Within DFT (r2SCAN), tetragonal ZrIr2In7 (I4/mmm) is found to have an average partial charge on zirconium by Bader partitioning of 1.20 e, an average partial charge on iridium by Bader partitioning of -1.36 e and an average partial charge on indium by Bader partitioning of 0.22 e.
monoclinic Sr2MgPd2 (C2/m) was studied in DFT (r2SCAN), where its Fermi-level DOS projected onto Sr 4d orbitals (per eV per Sr atom) equals 0.46 and its Fermi-level DOS projected onto Pd 4d orbitals (per eV per Pd atom) equals 0.11.
TiVC (Pnma) was studied in DFT (r2SCAN), where its density of states at the Fermi level equals 0.50 per eV per atom.
Pd2IrTe6 (C2/m) was studied in r2SCAN+rVV10, where its resistivity × MFP, worst axis equals 69.9 ×10⁻¹⁶ Ω m².
Within r2SCAN+U, triclinic Al9CrO12(BO3)2 (P1) is found to have a magnetization of 0.11 T.
orthorhombic NaSi2N3 (Cmc21) was studied in DFT (r2SCAN), where its mean atoms-in-molecules (AIM) basin volume for Na equals 7.8 Å^3, its mean atoms-in-molecules (AIM) basin volume for Si equals 3.2 Å^3 and its mean atoms-in-molecules (AIM) basin volume for N equals 16.4 Å^3.
Within DFT (r2SCAN), Cs2CaF4 (I4/mmm) is found to have an energy spacing of the two uppermost valence bands of 0.00 eV.
orthorhombic La6Zn5Bi (Cmmm) was studied in DFT (r2SCAN), where its Fermi-level DOS projected onto La 5d orbitals (per eV per La atom) equals 1.02, its Fermi-level DOS projected onto La 4f orbitals (per eV per La atom) equals 0.092, its Fermi-level DOS projected onto Zn 3d orbitals (per eV per Zn atom) equals 0.011, its Fermi-level DOS projected onto Bi 6s orbitals (per eV per Bi atom) equals 0.016 and its Fermi-level DOS projected onto Bi 6p orbitals (per eV per Bi atom) equals 0.16.
orthorhombic Ni3TiSe2S2 (Cmm2) was studied in DFT (r2SCAN), where its elastic modulus c44 equals 15.6 GPa, its elastic modulus c55 equals 21.8 GPa and its elastic modulus c66 equals 28.7 GPa.
NaCuRhF6 (P42nm) was studied in r2SCAN shifted to the HSE06 gap, where its index of refraction at 589 nm for light polarized perpendicular to the c-axis equals 1.75 and its c-axis refractive index at 589 nm equals 1.80.
Ag2Sc2NpS6 (C2/m) was studied in DFT (r2SCAN), where its mean atoms-in-molecules (AIM) basin volume for Ag equals 19.5 Å^3, its mean atoms-in-molecules (AIM) basin volume for Sc equals 10.2 Å^3, its mean atoms-in-molecules (AIM) basin volume for Np equals 18.4 Å^3 and its mean atoms-in-molecules (AIM) basin volume for S equals 27.7 Å^3.
orthorhombic La3SiN4F (Pnma) was studied in DFT (r2SCAN), where its shear modulus of elasticity equals 65.4 GPa, its Young modulus equals 169 GPa, its Poisson coefficient equals 0.29, its ρ equals 6.51 g/cm3, its bulk modulus of elasticity equals 134 GPa and its universal anisotropy equals 0.26.
Within DFT (r2SCAN), pyrochlore Lu2Ti2O7 (Fd-3m) is found to have an electron band mass of 1.40 m_0.
Within r2SCAN shifted to the HSE06 gap, MgSO3 (R-3) is found to have a lowest photon energy with direct absorption coefficient α_dir ≥ 1 μm⁻¹ of 6.46 eV, a calculated excess of the optical onset over the energy gap of 0.03 eV, a lowest photon energy with direct absorption coefficient α_dir ≥ 10 μm⁻¹ of 6.78 eV, a direct absorption coefficient at 589 nm of 0.00 per μm and a theoretical maximum power conversion efficiency of a 0.5 μm thick solar cell from direct absorption of 0.0 %.
Within DFT (r2SCAN), Cr3C2 (Cmcm) is found to have a density of states at the Fermi level of 0.40 per eV per atom.
Within r2SCAN+rVV10, rhombohedral RaSrS2 (R-3m) is found to have an electron DOS mass m_de of 1.1 m_0, an effective conduction band density of states (300 K) of 2.8e+19 cm^-3, an energy separation between the two lowest conduction bands of 2.87 eV, a m_h of 1.1 m_0, a valence band DOS mass of 1.6 m_0 and a N_V (300 K) of 4.9e+19 cm^-3.